First-principles data

Ti2WPt3 (space group P3m1), at 6 GPa by r²SCAN => net magnetic moment 0.27 μB/atom
orthorhombic VSe (vanadium(II) selenide) (space group Cmcm) by AM05 => net magnetic moment 0.00 μB/atom
trigonal ZnCo3Fe2 (space group P-3m1) by GGA-PBEsol => net magnetic moment 1.53 μB/atom
Ti3VS6 (space group R-3) by HSE => net magnetic moment 0.20 μB/atom
HfFeRhIn (space group F-43m), on the lattice of HfFeRhAl by LDA (VWN) => net magnetic moment 0.00 μB/atom
monoclinic HgMn4S4Te (space group Cm) by GGA-PBEsol => net magnetic moment 1.95 μB/atom
cubic AlVIr2 (space group Fm-3m) by r2SCAN+SOC => net magnetic moment 0.49 μB/atom
monoclinic Fe2BaN4O14 (space group C2/c) by HSE => net magnetic moment 0.29 μB/atom
TaMnPtRh (space group I-4m2) by TM => net magnetic moment 0.00 μB/atom
monoclinic Rh2Y5O12 (space group C2/m), pressure: 4 GPa by GGA-PBEsol (remark: doubtful: the smearing may have much effect on the result) => net magnetic moment 0.14 μB/atom
NpAlGa (space group P6/mmm) by optB86b-vdW => net magnetic moment 1.13 μB/atom
cubic CuPdPtCo (space group F-43m) by GGA-PBEsol => net magnetic moment 0.64 μB/atom
tetragonal CoMnSi (space group I4mm), using the MnCoGe cell parameters by PBEsol+SOC => net magnetic moment 0.96 μB/atom
orthorhombic RhPt6Co4Fe (space group Pmm2) by GGA-PBEsol => net magnetic moment 1.05 μB/atom
tetragonal NiPt2Co (space group P4/mmm) by WC => net magnetic moment 0.80 μB/atom
monoclinic V2FeTeO5 (space group Cm) by rVV10 => net magnetic moment 0.42 μB/atom
rhombohedral HfTi2CrN4 (space group R3m), pressure: 2 GPa by OFR2 => net magnetic moment 0.27 μB/atom
monoclinic Cu6Ag6RuCo3 (space group Pm), uniaxially strained by -0.5% along [100] by r²SCAN => net magnetic moment 0.42 μB/atom
orthorhombic Pt6MnLi5 (space group Immm), ferromagnetically ordered by HSE => net magnetic moment 0.38 μB/atom
AlB2-type plutonium diboride (space group P6/mmm), uniaxially strained by +3% along [0001] by PBEsol+SOC (remark: not the ground state) => net magnetic moment 1.04 μB/atom
cubic AlRuSr2O6 (space group Fm-3m), (001) biaxial strain, ε = +2% by r²SCAN (remark: not the ground state) => net magnetic moment 0.30 μB/atom
tetragonal MnYbSb2 (space group P4/nmm), parallel spin alignment by MS-B86bl (remark: 4f moments left out) => net magnetic moment 0.94 μB/atom
cubic RuK2I6 (space group Fm-3m) by r²SCAN => net magnetic moment 0.22 μB/atom
tetragonal SnAgMn2S4 (space group I-42m) by DFT-LDA => net magnetic moment 0.00 μB/atom
HfPtMn (space group I4mm) by PBEsol+SOC => net magnetic moment 0.00 μB/atom
Ir12Co2Ni (space group I4/m), +1.6% biaxial strain in the (001) plane by rMS-RPBEl => net magnetic moment 0.32 μB/atom
tetragonal AgNi6Rh (space group P4/mmm) by r²SCAN => net magnetic moment 0.66 μB/atom
tetragonal Fe2SrBaO6 (space group P4/mmm), sheared by +2.25% between the [001] and [100] axes by r²SCAN => net magnetic moment 0.78 μB/atom
Lu2Fe2O3Se2 (space group I4/mmm), on the lattice of Pr2Fe2O3Se2 by HSE => net magnetic moment 0.89 μB/atom
tetragonal CuNi6Mn (space group P4/mmm) by HSE12 => net magnetic moment 1.11 μB/atom
tetragonal PdPt2Ni2Ru (space group P4/mmm), (001) biaxial strain, ε = -1% by HSEsol => net magnetic moment 0.53 μB/atom
hexagonal Al3PtTi2 (space group P63/mmc) by PBEsol+SOC (remark: doubtful) => net magnetic moment 0.04 μB/atom